Calculated properties

| compound | system | theory | Bader atomic charge q(Mo) in the electronic ground state [e] | Bader atomic charge q(Mo) in the core-hole final state, hole charge counted [e] |
|---|---|---|---|---|
| Mo(110) slab with a p(2×1) array of O adatoms in threefold-coordinated hollows (½ monolayer) | surface Mo atom (bonded to O and 10 Mo, and to N of the adsorbate; 1.0 Å below the adsorbate-free surface's top heavy atom) beside intact adsorbed 1,2,4-triazole, 0.89 nm⁻² coverage | r²SCAN on r²SCAN+rVV10 geometries | 0.56 | 0.13 |